DFT results

When Zr₂Si (No. 140) is calculated with r²SCAN, the density of states within about 0.2 eV of the Fermi level is 0.463 states/eV per atom.
When safflorite (CoAs₂) (No. 58) is calculated with GGA-PBE, the density of states within about 0.2 eV of the Fermi level is 0.339 states/eV per atom.
When CsLuMn2O6 (P-6m2) (at 3 GPa) is calculated with GGA-PBE, the density of states within about 0.2 eV of the Fermi level is 0.191 states/eV per atom, the spin polarisation near the Fermi level is 24.29 % and the largest spin moment on one atom is 2.617 μB.
When Fe2PBr (P3m1) is calculated with DFT-LDA (remark: not the ground state), the density of states within about 0.2 eV of the Fermi level is 1.097 states/eV per atom, the mean Fermi velocity is 0.861 10⁵ m/s and the largest spin moment on one atom is 2.060 μB.
When Hg₂SnS₂Te (No. 44) is calculated with GGA-PBE, the density of states within about 0.2 eV of the Fermi level is 0.314 states/eV per atom.
When cubic Laves phase LaAl2 (Fd-3m) (at 3 GPa) is calculated with PBEsol+D3(BJ)+SOC, the density of states within about 0.2 eV of the Fermi level is 0.604 states/eV per atom.
When Ta2VN3 (P-62m) is calculated with DFT-LDA, the density of states within about 0.2 eV of the Fermi level is 0.210 states/eV per atom.
When La2CuZrS6 (Fm-3m) is calculated with GGA-PBE, the density of states within about 0.2 eV of the Fermi level is 0.294 states/eV per atom.